Ba6AsTe2At3 in C2/m, monoclinic
functional: r2SCAN+rVV10
states at the Fermi level: 0.44 per eV per atom

FeNiZnF6 in P42nm, tetragonal
functional: r2SCAN+U
site moments (Ni): -1.75 μB
site moments (Fe): 3.47 μB

CdCeK2S4 in P2/m, monoclinic
functional: r2SCAN+rVV10 shifted to the HSE06 gap
refractive index at long wavelengths: 2.30
electronic permittivity: 5.29
refractive index at 589 nm: 2.57
birefringence at long wavelengths: 0.221
birefringence at 589 nm: 0.419
onset of direct absorption at 1 per μm: 2.23 eV

Zn4PdMg5 in P4/mmm, tetragonal
functional: DFT (r2SCAN)
states at the Fermi level per eV per atom of its element (Pd 4d): 0.12
states at the Fermi level per eV per atom of its element (Zn 3d): 0.004